DFT results

Q: What does the Bethe-Salpeter equation for an X-ray absorption spectrum (on r2SCAN's bands) give for trigonal La1 Nb7 O19 (space group P321) (remark: at one of O's 10 sites)?
A: The X-ray absorption cross section at the first maximum of the oxygen K edge from the Bethe–Salpeter equation is 1.96 Mb.

Q: What does r2SCANh give for monoclinic Cd1 Li2 O4 Ti1 (space group P2/c)?
A: The calculated band gap is 4.23 eV.

Task: estimate the Boltzmann equation in r2SCAN result for Y4SeS5 (space group C2/m).
Answer: relative coherence contribution to the lattice thermal conductivity at room temperature (BTE, r2SCAN) 3.44 %, r2SCAN anisotropy ratio (max/min) of the lattice thermal conductivity κ$_L$ at room temperature 4.45, r2SCAN phonon thermal conductivity κ$_{ph}$ in the direction of poorest heat conduction at room temperature 1.49 W/mK, mean phonon Γ/ω (r2SCAN, 300 K) 1.3 % and average κ$_L$ at room temperature (BTE, r2SCAN) 3.87 W/mK

Task: estimate the HSE06 with spin-orbit coupling, on the junction's k-mesh result for triclinic K$_2$PbO$_2$ (potassium plumbite) (space group P$\bar{1}$).
Answer: calculated junction material's electronic gap including spin–orbit effects 2.72 eV